Calculated properties

MACE-MPA-0+D3(BJ) (machine-learned potential) predicts that Zn2GaAl3O8 (R-3m) has an elastic constant C44 of 78.41 GPa, a Poisson's ratio (Hill average) of 0.295, a longitudinal speed of sound in a polycrystal of 8.048 km/s, a transverse speed of sound in a polycrystal of 4.338 km/s and an elastic Debye temperature of 672.8 K.
r2SCAN+D4 predicts that InGaO3 (R3c) (remark: doubtful: it includes the strain energy of another functional's geometry) has a formation energy of -2.0 eV per atom.
DFT-PBEsol predicts that the CdMgO4Zn2(010) surface (Amm2) (7.8 Å film) has a surface energy of 2.4 J/m².
DFT (LDA) gives Ba2ZrSi2O8 (P4bm) a density of 4.789 g/cm³, a mean distance to the nearest neighbour of 1.816 Å, a lattice constant a of 8.708 Å, a lattice constant c of 5.031 Å and a mean distance from Zr to its 5 nearest neighbours of 2.011 Å.